Simulation summary

| Formula | Symmetry | Method | Cell volume per atom [Å^3/atom] |
|---|---|---|---|
| Sr3NbV2O9 | No. 1 | PBE+U | 13.1 |